First-principles data

## YAlO3 (R-3c)
r2SCAN results
remark: doubtful: the cell is unstable against strain in DFT
Voigt–Reuss–Hill shear modulus: 117.0 GPa
Young's modulus (Voigt–Reuss–Hill average): 296.1 GPa
C<sub>11</sub>: 376.6 GPa
C<sub>12</sub>: 189.5 GPa
C<sub>13</sub>: 94.82 GPa
C<sub>33</sub>: 393.2 GPa

## (11-20)-oriented AlGa<sub>2</sub>In<sub>2</sub>Sb<sub>5</sub> surface (R3m), 4.5 Å thick
BLYP results
electron affinity χ: 3.3 eV

## YVO4 (I41/amd)
PBEsol results
formation energy per atom: -3.1 eV/atom

## GeSiO4 (C2221), (110) surface, 15.0 Å film
HSE06@PBE results
calculated minimum direct energy gap: 5.992 eV